DFT results

## single layer of NbOI2-type NbOI2, biaxial strain ε = +2%, relaxation started from a polar configuration
r2SCAN results
remark: the same calculation in r2SCAN+rVV10 missed its lab check
polar displacement of the metals along the metal-oxygen chain axis: 0.202 Å

## an NbOI2-type monolayer of NbOCl2, at +2% strain along the halogen-bridged axis with the other axis held, relaxed from a polar start
LDA results
remark: the same calculation in r2SCAN+rVV10 missed its lab check
polar displacement of the metals along the metal-oxygen chain axis: 0.056 Å